Computed values

Task: estimate the r2SCAN result for tetragonal Cu4Ni in I4/m (under biaxial strain of +2.4% in the (001) plane, other dimensions fixed).
Answer: min. optical phonon freq. at Γ (imag. as negative) 151.2 cm-1

Task: estimate the AM05 result for R-phase BiFeO3 (-2% isotropic strain within the (10-10) plane).
Answer: net magnetic moment μ 0.00 μB/atom
As measured, BiFeO3 (perovskite) has a saturation moment per atom of 0.01 μB (in a saturating field, 5 K, weak ferromagnetism of canted antiferromagnet, epitaxial film, SQUID magnetometry).

Q: What does r2SCAN give for GeSi5C5Sn in P3m1 (-0.8% biaxial strain in the (0001) plane)?
A: The cell volume per atom is 12.4 Å3/atom.

Task: estimate the HSEsol result for trigonal S3SeSnV in P3m1.
Answer: largest single-site spin moment (m_max) 1.394 Bohr magnetons